First-principles data

## W substituting for Ir at the coincidence interface of IrAl(110) with O-terminated α-quartz SiO2(0001), one solute atom per 1.27 nm², matched at 10:6 surface cells, rotated by 0°, SiO2 strained by 1.4% and -0.6%
DFT-r2SCAN results
remark: not checked against measurements; an idealized interface, with no sites tried inside the SiO2; the partner has distorted; the host has moments that may be an artifact; the conductor would break within itself first; the fracture surfaces are metastable; the bare oxygen-rich face may have a lower form
free-surface segregation energy from a substitutional site in bulk IrAl (negative if bound) (solute on the IrAl fracture surface): -1.88 eV